DFT results

crystal  space group  system  theory  remark  result
Si0.5Ge0.5(100)-(2×1), with one H on each dimer atom, after replacing 3.3 H per nm² by F  -  removal of one surface atom as GeF4(g), 1.23 nm² cell  r2SCAN+rVV10  not checked against measurements; an upper bound; one random arrangement of the alloy  energy cost of removal at the easiest site found, with any ligands abstracted from the surface 9.24 eV
4-atom Ru cluster supported on α-cristobalite SiO2(101) with a single-silanol density of 4.9 nm⁻²  -  minimum-energy configuration found, non-reacted with the surface  r2SCAN+rVV10  this method missed its lab check; may include a change of the surface itself; rests on an intact structure that is metastable against reacting with the surface  binding energy per atom relative to isolated adatoms (positive = bound) 2.32 eV; energy cost of splitting off one atom as an isolated adatom 3.38 eV
monoclinic yttrium aluminum nitride YAl3N4  #8  point defect W_Al, ordered alloy, Wyckoff position 2a, coordinated by 4 N at an average distance of 1.96 Å  HSE06 hybrid DFT  spin-orbit coupling matters here, and is left out; less sure for a partly filled d or f shell; the host's gap may be too narrow  (3+/2+) level relative to the valence band maximum 1.85 eV; (3+/2+) level's depth below the conduction band minimum 1.89 eV
hydrogen–sodium neutral-atom pair in isolation  -  classical trajectories on the repulsive branch of the lowest potential curve found, at the stated c.m. energy  scalar-relativistic ωB97M-V  not checked against measurements  cross section for momentum transfer at an energy of 100 eV 0.464 Å²; cross section for momentum transfer at an energy of 300 eV 0.184 Å²; cross section for momentum transfer at an energy of 1000 eV 0.0525 Å²
baddeleyite (zirconium(IV) oxide)  -  point defect Zr_i, q = +1, S = 1/2, approximately C1 symmetry  HSE06 hybrid DFT  -  total spin population on the O atoms 0.25 electrons; total spin population on the Zr atoms 0.75 electrons
gallium mononitride (GaN)  -  point defect Ir_Ga, total magnetic moment 1 μB for q = +1 and 2 μB for q = 0  HISS + one-dimensional multiphonon theory with HSE06 coupling  the carrier changes its orbital on the way; from an extrapolated curve; other routes probably dominate; such values missed their lab check badly, and real capture can be far faster  σn (direct multiphonon, 300 K, q = +1) 7.2e-19 cm²; direct nonradiative multiphonon hole capture cross section at T = 300 K, initial charge state 0 1.8e-21 cm²
amorphous In-Zn mixed oxide with a molar In-to-Zn ratio of 1:2  -  Zn atom (bonded to 4 O; 3.39 Å from the defect) at interstitial H (charge -1; as H on metal; nearest metals Zn at 1.5 Å, In at 2.2 Å, Zn at 2.5 Å, In at 2.6 Å and Zn at 2.8 Å)  HSE06 on r2SCAN geometries  such values missed their lab check; a learned potential made the glass; usually not the lowest form at this charge; includes a lasting rearrangement of the glass  ⁶⁷Zn NQCC (C_Q) -17.1 MHz
NH2/NH-terminated amorphous Si3N4 (4.3 NH2/nm², 4.3 NH/nm²)  -  reaction N-[C3H7Cl2Si]* + HfCl4 → N-HfCl3* + [C3H7Cl2Si]Cl at a full inhibitor layer of trichloro(propyl)silane (bound by Si(nPr)Cl3 + H* → SiC3H7Cl2* + HCl; 2.6 per nm²), 1.16 nm² surface unit cell  HSE06-D3(BJ)//r2SCAN+rVV10  not checked against measurements; its edge-sharing tetrahedra may be unusually reactive; one patch of a glass that a learned potential made; the slab has a lower form  reaction energy before product desorption, relative to the separated reactants 0.18 eV; ΔE_rxn (separated reactants → separated products) 0.82 eV
a 2-atom Mo cluster on Si(100)-(2×1), with one Cl on each dimer atom  -  lowest form found, including any reaction with the surface  HSE06+D3(BJ)//r2SCAN+rVV10  the same calculation in r2SCAN+rVV10 missed its lab check; an atom lies within the surface; may include a change of the surface itself; includes the cost of raising sunken adatoms to the surface; it reacts with the surface, and a lower structure may well be missing  binding energy per atom relative to isolated adatoms (positive = bound) 0.76 eV
decomposition of adsorbed SiHN(C(CH3)(NCH3))(CH3) to adsorbed N,N'-dimethylacetamidinate and adsorbed SiH over Ir(111)  -  Me-amd: N,N'-dimethylacetamidinate  rev-vdW-DF2  -  N-Si bond length in the transition state (breaking bond) 2.37 Å; modulus of the imaginary harmonic frequency of the transition structure on a rigid slab 208 cm⁻¹; Bader charge on the adsorbate in the transition state (net) 0.90 e; ΔZPE‡ (forward) -0.03 eV
amorphous InGaZnO4 of low density (4.75 g/cm³)  -  O atom (bonded to 2 In and 2 Zn at 1.97 to 2.34 Å), defect-free, quenched sample 3  LAK on r2SCAN geometries  such values missed their lab check; a learned potential made the glass  ¹⁷O quadrupolar coupling constant C_Q -2.76 MHz
interstitial H near the interface of amorphous HfO2 on amorphous InGa3Zn2O8  -  3.4 Å into the amorphous HfO2 from interface 2, bonded to 1 O at charge +1, bonded to 2 Hf at charge -1  r2SCAN meta-GGA  one site in one model; shallow levels aren't counted  Fermi-level-independent charge state in the band gap of amorphous InGa3Zn2O8 1 e